Simulation summary

dissociative electron capture by gaseous GeHF2Cl to give GeHFCl + F⁻ by B2GP-PLYP-D3(BJ)//ωB97X-D3(BJ) (remark: not checked against measurements) -> 0 K thermochemical limit for the reaction 2.03 eV
pristine Mo(110), reaction Mo(PhEt)2 → C16H19Mo* + H* (by C-H scission; Mo(PhEt)2 = bis(ethylbenzene)molybdenum) at a full inhibitor layer of acetylacetone (enol) (bound by Hacac → C5H7O2* + ½ H2; 3.3 per nm²), 10 Pa gas pressure, 1.54 nm² cell by transition-state theory on optB88-vdW//r2SCAN+rVV10 (remark: not checked against measurements; with estimated vibrations) -> log k (base 10, k in s⁻¹) for the surface reaction from the adsorbed state at 250 °C -7.9